Simulation summary

Task: estimate the MS-B86bl result for YRhPO (space group P4/nmm) (remark: doubtful: it includes the strain energy of another functional's geometry).
Answer: heat of formation -2.0 eV per atom

Q: What does r²SCAN+rVV10 give for ScAlO3 (space group P21/m)?
A: The heat of formation is -3.6 eV per atom.

Task: estimate the PBEsol result for GaAl₃N₃As (space group P3m1, No. 156).
Answer: heat of formation -0.7 eV per atom

Task: estimate the HSE06 result for Ba₂HfS₂Se₂ (space group I4/mmm, No. 139).
Answer: heat of formation -2.1 eV per atom

Measurements on AlAsO4 (P3121) find a formation enthalpy of -2.4721 eV/atom (298.15 K).
Q: What does LDA give for aluminium arsenate (space group P2₁, No. 4) (remark: doubtful: it includes the strain energy of another functional's geometry)?
A: The heat of formation is -2.3 eV per atom.

Task: estimate the PET-MAD-S 1.6 (machine-learned potential) result for FrLi₂As (space group Pmmn, No. 59).
Answer: heat of formation -0.7 eV per atom

Task: estimate the HSE06 result for SnPtS2Te2 (space group Imm2) (remark: doubtful: it includes the strain energy of another functional's geometry).
Answer: heat of formation -0.3 eV per atom

Task: estimate the BEEF-vdW result for Hf2Rh2Au (space group P4/mbm) (remark: doubtful: it includes the strain energy of another functional's geometry).
Answer: heat of formation -0.7 eV per atom

Task: estimate the HSE06 result for CoAu2CuSn4 (space group P3m1) (remark: doubtful: it includes the strain energy of another functional's geometry).
Answer: heat of formation 0.0 eV per atom

Task: estimate the HSE06 result for Ba₄CaZn (space group P4/mmm, No. 123) (remark: doubtful: it includes the strain energy of another functional's geometry).
Answer: heat of formation 0.0 eV per atom

Q: What does LDA give for InAl₃SbAs₃ (space group P1, No. 1) (remark: doubtful: it includes the strain energy of another functional's geometry)?
A: The heat of formation is -0.3 eV per atom.

Q: What does HSE06 give for Cs₄OBr₂ (space group I4/mmm, No. 139)?
A: The heat of formation is -1.5 eV per atom.

Q: What does MACE-MPA-0 (machine-learned potential) give for a 2D sheet of NbCo₂Te₃ (space group P2₁/m, No. 11) (1 layer) (remark: doubtful: it includes the strain energy of another functional's geometry)?
A: The heat of formation is -0.3 eV per atom.

Q: What does r2SCAN give for Ga₅N₂As₂Sb (space group R3m, No. 160)?
A: The heat of formation is -0.1 eV per atom.

Task: estimate the mBEEF result for MgY₂Au (space group P4/mmm, No. 123) (remark: doubtful: it includes the strain energy of another functional's geometry).
Answer: heat of formation -0.6 eV per atom

Task: estimate the PBEsol result for MnZnCr3AlSe8 (space group R3m).
Answer: heat of formation -0.6 eV per atom

Q: What does r2SCAN give for Cd₃Zn₃Se₅Te (space group Cm, No. 8)?
A: The heat of formation is -0.7 eV per atom.

Q: What does HSE06 give for ordered Cd₀.₂₅Zn₀.₇₅S (space group Cm, No. 8)?
A: The heat of formation is -0.9 eV per atom.

Task: estimate the r2SCAN result for Al₂InGaTeSeS₂ (space group Pm, No. 6).
Answer: heat of formation -0.7 eV per atom

Q: What does r²SCAN+D3(BJ)-ATM give for Y₂Mg₃SiGe (space group P1̄, No. 2) (remark: doubtful: it includes the strain energy of another functional's geometry)?
A: The heat of formation is -0.5 eV per atom.

Q: What does PBEsol give for Mn₂FeGeN (space group I4/mcm, No. 140)?
A: The heat of formation is -0.4 eV per atom.

Q: What does HSE06 give for ordered Cs₀.₇₅Na₀.₂₅Te (space group Immm, No. 71) (remark: doubtful: it includes the strain energy of another functional's geometry)?
A: The heat of formation is -0.9 eV per atom.

Task: estimate the LDA result for a 2D sheet of ordered SnS₁.₅Se₀.₅ (space group Cm, No. 8) (1 layer) (remark: doubtful: it includes the strain energy of another functional's geometry).
Answer: heat of formation -0.4 eV per atom

Q: What does TM give for kagome-staircase nickel orthovanadate (remark: doubtful: it includes the strain energy of another functional's geometry)?
A: The heat of formation is -1.7 eV per atom.